Calculated properties

MoSi2 (space group I4/mmm), 0.2 at.% excess Si by r2SCAN + dilute-defect thermodynamics (remark: this method missed its lab check on diffusion in compounds; a lower path may exist; uses lower magnetic states in which it wasn't relaxed; may not be converged with the cell's size) → effective activation energy for Mo-vacancy-mediated diffusion in the basal plane at 300 °C (formation + migration) 5.85 eV, effective E_a of diffusion by the divacancy mechanism at 300 °C, basal plane, sum of formation and migration energies 6.91 eV